First-principles data

Task: estimate the r2SCAN+rVV10//rev-vdW-DF2 result for the reaction Si$_3$H$_8$* → SiH$_3$SiH$_2$SiH$_2$* + H* on Co/Si-terminated CoSi(100) precovered with 1.9 (EtCp) per nm² (in-plane cell area 1.56 nm²) (remark: the same calculation in rev-vdW-DF2 missed its lab check on clean surfaces' barriers; the barrier may be too low, as DFT didn't follow the whole path; the slab's lower magnetic state isn't used).
Answer: reverse activation energy relative to the separately adsorbed products 1.23 eV and E$_a$,app (from the gas-phase reactant) -2.84 eV

Task: estimate the rev-vdW-DF2 result for the surface reaction Si$_2$H$_6$* → SiH$_3$SiH$_2$* + H* over Mo(110) in the presence of 2.3 adsorbed acac groups per nm² (1.75 nm² cell, acac: acetylacetonate) (remark: this method missed its lab check on clean surfaces' barriers; an adsorbed state may be short-lived; the layer has a lower arrangement that the search missed; further bonds break past the saddle).
Answer: reverse activation energy relative to the separately adsorbed products 1.21 eV

Q: What does RPBE//rev-vdW-DF2 give for the reaction Ru(Me-amd)(CO)* → Ru(CO)* + Me-amd* on Ru(10-15) precovered with 11.8 O per nm² (1.35 nm² cell, Me-amd: N,N'-dimethylacetamidinate) (remark: the layer rearranges into a higher form than its reference, and a lower one may exist; the saddle has no imaginary mode on a rigid slab; the search may have missed a lower arrangement of the layer; DFT didn't follow the whole path)?
A: The reverse activation energy relative to the separately adsorbed products is 2.59 eV.